Computed values

According to HSE06 ΔSCF on r2SCAN+rVV10 geometries, a surface Hf atom (bonded to 5 O and N, and to N of the adsorbate; 1.2 Å below the adsorbate-free surface's top heavy atom) beside intact adsorbed pyridine on amino-functionalized (001) facet of monoclinic-phase HfO2, carrying 3.8 NH2 bridges and 3.8 OH bridges per nm² (adsorbate coverage of 0.95 per nm²) (remark: its lab check passed, but had no case like this; the surface is metastable, as it has a lower form; less sure for a transition metal in a compound) has a core-level Hf 4f7/2 binding-energy shift (relative to the substrate's own line) of -0.11 eV.